DFT results

reaction SiH3Cl(a) → SiH2Cl(a) + H(a) on δ-Ni2Si(100), Ni termination, b < a < c axis convention
functional: optB88-vdW//rev-vdW-DF2
remark: the same calculation in rev-vdW-DF2 missed its lab check; it probably has a faster way to split
transition-state energy relative to the adsorbed reactant: 0.05 eV
transition-state energy relative to the gas-phase reactant: -1.65 eV

InP(110) (initially clean) + 8.2 HCl(ads) per nm², lateral cell area of 1.47 nm²
functional: r²SCAN+rVV10
remark: a rebuilt layer, which a real surface needn't reach
mean net Bader charge before modification, lifted surface In atoms bonded to 2 added Cl atoms: 0.87 e
average Bader atomic charge after the modification, for lifted surface In bonded to 2 of the added Cl: 1.24 e
d_avg of uncleaved indium–phosphorus back bonds before the surface is modified (surface In subsequently raised and coordinated by 2 added Cl): 2.509 angstrom
final mean length of the In–P back bonds that survive modification, for surface In lifted and bonded to 2 added Cl: 2.534 angstrom

NH2- and NH-covered beta-phase Si3N4(0001) (6.0 and 6.0 per nm², respectively), C atom (bonded to 3 H and C; one of 8 alike) of intact adsorbed Hf(OiPr)4, surface coverage 0.67 nm⁻²
functional: HSE06 ΔSCF on r²SCAN+rVV10 geometries
remark: its lab check passed, but had no case like this
C 1s core-level binding energy (CLBE, from the surface's pre-adsorption vacuum level, aligned to one measured peak): 289.19 eV

bare Co(0001), reaction MoO2Cl2 → MoOCl2* + O*, 0.84 nm² cell
functional: optB88-vdW//r²SCAN+rVV10
remark: not checked against measurements; the product is barely a minimum
reaction energy to the adsorbed products, relative to the separated reactants: -1.62 eV